Simulation summary

r²SCAN ΔSCF predicts that Cl on N's site in wurtzite AlN [P63mc] (charge 0, atom: Al with 4 N at 1.89 to 2.06 Å, 1 Cl at 2.12 Å and 3 Al at 2.58 Å, 2.1 Å from the defect) (remark: such values missed their lab check, which had only other elements) has an Al 2p XPS chemical shift relative to the defect-free host of 0.05 eV, an initial-state term of ΔEB(Al 2p) (defective minus perfect crystal) of 0.31 eV and a screening contribution to the Al 2p binding-energy shift with respect to the pristine crystal of -0.26 eV. r²SCAN ΔSCF on HSE06 geometries predicts that an Al atom (bonded to 3 N at 1.84 Å; 0.0 Å from the defect's centre; 1.2 Å into the Al0.25Ga0.75N from the interface at the metal face (0001) of Al0.25Ga0.75N) at an Al dangling bond (backed by three N) (charge +1; 1.2 Å into the Al0.25Ga0.75N from the interface at the metal face (0001) of Al0.25Ga0.75N) in a stack of Si3N4 on polar Al0.25Ga0.75N surfaces (remark: atoms' shifts narrowly missed their lab check; one small model of the interface; the frozen core made Al's shifts 12% off in test molecules) has an Al 2p XPS chemical shift relative to the average binding energy inside defect-free Al0.25Ga0.75N of 1.22 eV. r²SCAN ΔSCF on HSE06 geometries gives an Al atom (bonded to 3 O at 1.79 to 1.84 Å and 1 Al at 2.62 Å; 1.5 Å from the defect's centre; 4.7 Å into the amorphous Al2O3 from the interface) at an O vacancy (charge 0; 5.2 Å into the amorphous Al2O3 from the interface) in a stack of amorphous ZrO2 on amorphous Al2O3 (remark: atoms' shifts narrowly missed their lab check; one small model of the interface; the frozen core made Al's shifts 12% off in test molecules) an Al 2p BE shift vs. the same atom without the defect of -1.17 eV. PBEsol ΔSCF on r²SCAN geometries gives C_{O} in alpha-Al2O3 [R-3c] (charge -2, atom: Al with 3 O at 1.79 to 1.85 Å and 1 C at 1.98 Å, part of the defect) (remark: such values missed their lab check, which had only other elements) an Al 2p XPS chemical shift relative to the defect-free host of -1.43 eV. HSE06 ΔSCF predicts that an Al atom (bonded to 4 O at 1.74 to 1.79 Å; 3.5 Å from the defect's centre; 3.7 Å into the amorphous Al2O3 from the interface) at an O vacancy (charge +2; 5.4 Å into the amorphous Al2O3 from the interface) in a stack of β-Ga2O3(-201) capped with amorphous Al2O3 (remark: atoms' shifts narrowly missed their lab check; one small model of the interface; the glass has partly ordered; includes a wider rearrangement of the stack; atoms move off their sites; the frozen core made Al's shifts 12% off in test molecules) has an Al 2p BE shift vs. the same atom without the defect of 0.40 eV. r²SCAN ΔSCF on HSE06+D3(BJ) geometries gives an Al atom (bonded to 4 O at 1.70 to 1.86 Å; 1.6 Å into the amorphous Al2O3 from the interface) in a stack of a-Al2O3 on SnO(001) (remark: atoms' shifts narrowly missed their lab check; one small model of the interface; the frozen core made Al's shifts 12% off in test molecules) an Al 2p XPS peak shift towards higher binding energy from the average position inside the amorphous Al2O3 of -0.24 eV. HSE06 ΔSCF on r²SCAN geometries gives the Vac_{Al}–Vac_{As} complex in AlAs (aluminum arsenide) (charge -2, atom: Al with 4 As at 2.40 to 2.50 Å, 3.9 Å from the defect) (remark: such values missed their lab check, which had only other elements) an Al 2p XPS chemical shift relative to the defect-free host of -0.83 eV. PBEsol ΔSCF on HSE06 geometries gives an Al atom (bonded to 4 O at 1.76 to 1.81 Å; 3.1 Å from the defect's centre; 1.2 Å into the amorphous Al2O3 from the interface) at an O vacancy (charge 0; 2.0 Å into the amorphous Al2O3 from the interface) in a stack of non-crystalline Al2O3 layer over a non-crystalline InGaZnO4 underlayer (remark: atoms' shifts narrowly missed their lab check; one small model of the interface; includes a wider rearrangement of the stack; the frozen core made Al's shifts 12% off in test molecules; not converged with the cell's size) an Al 2p BE shift vs. the same atom without the defect of 0.47 eV and an initial-state contribution to the Al 2p core-level shift relative to the same atom without the defect of 0.50 eV. r²SCAN ΔSCF gives the Al_{Si}–S_{Si} complex in Si (charge +1, atom: Al with 3 Si at 2.41 to 2.42 Å and 1 S at 2.49 Å, part of the defect) (remark: such values missed their lab check, which had only other elements; one k-point can split like atoms by about 0.3 eV) an Al 2p core-level shift with respect to Al_Si in the -1 charge state of 1.63 eV, an initial-state component of the Al 2p XPS chemical shift, referenced to aluminum substituting for silicon in the -1 charge state of 1.52 eV and a final-state contribution to the Al 2p core-level shift relative to Al on the Si site in charge state -1 of 0.11 eV. LAK ΔSCF on r²SCAN geometries predicts that an Al atom (bonded to 8 Ti at 2.75 to 3.11 Å and 2 Hf at 3.01 to 3.22 Å; in the electrode's outer plane) in a stack of Ti3AlC(001)/a-HfO2/Ti3AlC(001) MIM structure (remark: atoms' shifts narrowly missed their lab check; one small model of the interface; the stack's own moments are left out; the frozen core made Al's shifts 12% off in test molecules) has an Al 2p BE shift vs. the electrode-interior average of -0.28 eV. PBEsol ΔSCF on r²SCAN geometries gives an Al atom (bonded to 4 O at 1.78 to 1.80 Å; 3.2 Å into the amorphous Al2O3 from the electrode's outer plane) in a stack of TiN(001)/a-Al2O3/TiN(001) stack with 5.2 extra O atoms per nm² (remark: atoms' shifts narrowly missed their lab check; one small model of the interface; the stack has a lower, rebuilt form; the shift's zero is unsure by a few tenths of an eV; the frozen core made Al's shifts 12% off in test molecules) a ΔBE(Al 2p) vs. the mean in amorphous Al2O3 at 3–5.5 Å from the metal of -0.23 eV, an Al 2p ΔBE (initial state only, vs. the a-Al2O3 average taken 3–5.5 Å from the metal) of -0.07 eV and a screening contribution to the Al 2p binding energy shift relative to the average at 3–5.5 Å from the metal in amorphous Al2O3 of -0.16 eV. r²SCAN ΔSCF on HSE06 geometries gives an Al atom (bonded to 4 O at 1.71 to 1.81 Å; 3.6 Å from the defect's centre; 0.3 Å into the amorphous Al2O3 from the interface) at interstitial H (charge -1; 1.5 Å into the amorphous Al2O3 from the interface) in a stack of non-crystalline Al2O3 layer over a non-crystalline SiO2 underlayer (remark: atoms' shifts narrowly missed their lab check; one small model of the interface; the frozen core made Al's shifts 12% off in test molecules) an Al 2p core-electron binding energy shift (ΔCEBE), zeroed at the interior average of the amorphous Al2O3 film without the defect of -0.54 eV. HSE06 ΔSCF on r²SCAN geometries predicts that Al on Ga's site next to Al on Ga's site in InGaZnO4 [P2/m] (Ga and Zn ordered in rows, charge 0, atom: Al with 5 O at 1.81 to 2.07 Å, part of the defect) (remark: such values missed their lab check, which had only other elements) has an Al 2p core-level shift with respect to Al_Ga in the 0 charge state of 0.04 eV. HSE06 ΔSCF predicts that an Al atom (bonded to 5 O at 1.79 to 2.07 Å; 2.0 Å from the defect's centre; 1.8 Å into the amorphous Al2O3 from the interface) at an O vacancy with added 2 H (charge +4; 0.1 Å into the amorphous InGaZn4O7 from the interface) in a stack of non-crystalline Al2O3 layer over a non-crystalline InGaZn4O7 underlayer (remark: atoms' shifts narrowly missed their lab check; one small model of the interface; includes a wider rearrangement of the stack; the passivant doesn't stay bonded at the defect; the frozen core made Al's shifts 12% off in test molecules) has an Al 2p BE shift vs. the same atom without the defect of 2.01 eV. PBEsol ΔSCF on HSE06 geometries predicts that an Al atom (bonded to 4 O at 1.69 to 1.84 Å; 2.3 Å from the defect's centre; 1.8 Å into the amorphous Al2O3 from the interface at the Ga face (0001) of GaN) at an O vacancy (charge +2; 0.8 Å into the amorphous Al2O3 from the interface at the Ga face (0001) of GaN) in a stack of Al2O3-on-GaN heterostructure with (0001) substrate orientation (remark: atoms' shifts narrowly missed their lab check; one small model of the interface; the glass has partly ordered; includes a wider rearrangement of the stack; the frozen core made Al's shifts 12% off in test molecules) has an Al 2p core-electron binding energy shift (ΔCEBE), zeroed at the interior average of the amorphous Al2O3 film without the defect of 0.26 eV, an initial-state Al 2p CLS vs. the mean line of the defect-free a-Al2O3 interior of 0.37 eV and a final-state shift ΔEFS(Al 2p) vs. the mean line inside a-Al2O3 without the defect of -0.11 eV. PBEsol ΔSCF on HSE06 geometries predicts that an Al atom (bonded to 6 O at 1.86 to 2.07 Å; 4.0 Å into the amorphous Al2O3 from the interface) in a stack of non-crystalline Al2O3 layer over a non-crystalline InGa3Zn2O8 underlayer (remark: atoms' shifts narrowly missed their lab check; one small model of the interface; the frozen core made Al's shifts 12% off in test molecules) has an Al 2p XPS peak shift towards higher binding energy from the average position inside the amorphous Al2O3 of 0.05 eV, a ΔEB(Al 2p, initial state) relative to the amorphous Al2O3 interior mean of 0.11 eV and a core-hole screening contribution to the Al 2p shift with respect to the average line in the interior of the amorphous Al2O3 of -0.06 eV. r²SCAN ΔSCF on HSE06 geometries predicts that an Al atom (bonded to 5 O at 1.75 to 2.06 Å; 4.5 Å into the amorphous Al2SiO5 from the interface at the Ga face (0001) of GaN) in a stack of Al2SiO5-on-GaN heterostructure with (0001) substrate orientation (remark: atoms' shifts narrowly missed their lab check; one small model of the interface; the frozen core made Al's shifts 12% off in test molecules) has an Al 2p XPS peak shift towards higher binding energy from the average position inside the amorphous Al2SiO5 of 0.34 eV. PBEsol ΔSCF on HSE06+D3(BJ) geometries gives an Al atom (bonded to 5 O at 1.84 to 2.03 Å; 5.8 Å into the amorphous Al2O3 from the interface) in a stack of Al2O3 (amorphous) on WSe2 (monolayer) (remark: atoms' shifts narrowly missed their lab check; one small model of the interface; the frozen core made Al's shifts 12% off in test molecules) an Al 2p XPS peak shift towards higher binding energy from the average position inside the amorphous Al2O3 of 0.41 eV, a ΔEB(Al 2p, initial state) relative to the amorphous Al2O3 interior mean of 0.43 eV and a core-hole screening contribution to the Al 2p shift with respect to the average line in the interior of the amorphous Al2O3 of -0.02 eV. PBEsol ΔSCF on HSE06 geometries predicts that an Al atom (bonded to 3 N at 1.88 to 1.89 Å; 1.9 Å from the defect's centre; 1.0 Å into the Al0.25Ga0.75N from the interface at the N face (000-1) of GaN) at an N vacancy (charge 0; spin moment 1 μB; 0.9 Å into the GaN from the interface at the N face (000-1) of GaN) in a stack of commensurately strained Al0.25Ga0.75N on (0001) GaN (remark: atoms' shifts narrowly missed their lab check; one small model of the interface; the alloy is an ordered stand-in; the mean of any spin-split line; includes a move of the unpaired electrons, which photoemission may not show; the frozen core made Al's shifts 12% off in test molecules) has an Al 2p BE shift vs. the same atom without the defect of 0.09 eV. r²SCAN ΔSCF on HSE06 geometries gives an Al atom (bonded to 6 O at 1.84 to 2.02 Å; 1.2 Å into the amorphous Al2O3 from the interface) in a stack of amorphous Al2O3 on amorphous In3GaZn2O8 (remark: atoms' shifts narrowly missed their lab check; one small model of the interface; the frozen core made Al's shifts 12% off in test molecules) an Al 2p XPS peak shift towards higher binding energy from the average position inside the amorphous Al2O3 of -0.33 eV. r²SCAN ΔSCF gives an Al atom (bonded to 4 O at 1.77 to 1.85 Å; 3.6 Å into the amorphous Al2O3 from the electrode's outer plane) in a stack of amorphous Al2O3 between W(110) electrodes (remark: atoms' shifts narrowly missed their lab check; one small model of the interface; the stack has a lower, rebuilt form; the shift's zero is unsure by a few tenths of an eV; the frozen core made Al's shifts 12% off in test molecules) a ΔBE(Al 2p) vs. the mean in amorphous Al2O3 at 3–5.5 Å from the metal of 0.22 eV. r²SCAN ΔSCF gives the Al_{Hf}–Al_{Hf} complex in m-HfO2 (charge -2, atom: Al with 5 O at 1.85 to 2.02 Å, part of the defect) (remark: such values missed their lab check, which had only other elements) an Al 2p core-level shift with respect to Al_Hf in the -1 charge state of -0.25 eV, an initial-state component of the Al 2p XPS chemical shift, referenced to aluminum substituting for hafnium in the -1 charge state of -0.28 eV and a final-state contribution to the Al 2p core-level shift relative to Al on the Hf site in charge state -1 of 0.03 eV. LAK ΔSCF on r²SCAN geometries gives an Al atom (bonded to 4 O at 1.85 to 1.99 Å; 1.6 Å from the defect's centre; 3.1 Å into the amorphous Al2O3 from the electrode's outer plane) at an O vacancy (2.0 Å into the amorphous Al2O3 from the electrode's outer plane) in a stack of TaN(001)/a-Al2O3/TaN(001) stack with 4.8 extra O atoms per nm² (remark: atoms' shifts narrowly missed their lab check; one small model of the interface; the stack has a lower, rebuilt form; a lower structure may be missing; the shift's zero is unsure by a few tenths of an eV; the frozen core made Al's shifts 12% off in test molecules) an Al 2p core-level shift relative to the mean binding energy 3 to 5.5 Å from the metal in defect-free amorphous Al2O3 of -1.52 eV. HSE06 ΔSCF gives an Al atom (bonded to 4 O at 1.75 to 1.82 Å; 6.2 Å into the amorphous Al2O3 from the interface) in a stack of Al2O3/InP(001) stack (In-terminated substrate) (remark: atoms' shifts narrowly missed their lab check; one small model of the interface; the frozen core made Al's shifts 12% off in test molecules) an Al 2p XPS peak shift towards higher binding energy from the average position inside the amorphous Al2O3 of 0.18 eV. PBEsol ΔSCF on HSE06 geometries gives the mean line of the regular Al atoms inside the amorphous Al2O3 in a stack of Al2O3-on-Al0.25Ga0.75N heterostructure with (0001) substrate orientation (remark: one small model of the interface; the glass has partly ordered; the frozen core made Al's shifts 12% off in test molecules; includes this model's interface dipole) an Al 2p CLS vs. mean BE inside Al0.25Ga0.75N of 1.19 eV. HSE06 ΔSCF predicts that an Al atom (bonded to 6 O at 1.74 to 2.07 Å; 5.8 Å into the amorphous Al2O3 from the interface at the C face (000-1) of 4H-SiC) in a stack of Al2O3 film on (0001)-oriented 4H-SiC (remark: atoms' shifts narrowly missed their lab check; one small model of the interface; the frozen core made Al's shifts 12% off in test molecules) has an Al 2p XPS peak shift towards higher binding energy from the average position inside the amorphous Al2O3 of -0.46 eV. HSE06 ΔSCF gives an Al atom (bonded to 4 O at 1.72 to 1.78 Å; 5.6 Å into the amorphous Al2O3 from the interface) in a stack of Al2O3/Ge(001) stack (remark: atoms' shifts narrowly missed their lab check; one small model of the interface; the frozen core made Al's shifts 12% off in test molecules) an Al 2p XPS peak shift towards higher binding energy from the average position inside the amorphous Al2O3 of -0.53 eV.